crystal & functional & shortest Pt–Si bond length between adsorbate and surface [Å] & shortest Pt_ads–Pt_surf distance [Å] & shortest C–Si bond length between adsorbate and surface [Å] & longest Pt–C bond in the adsorbed species [Å] & longest C–H bond in the adsorbed species [Å] & maximum C–C bond distance in the adsorbate [Å] \\
\hline
Pt(CH2CHCH2) adsorbed on Si-terminated PtSi(011) (axes b < a < c) & rev-vdW-DF2 & 2.31 & 2.77 & 1.94 & 2.44 & 1.10 & 1.50 \\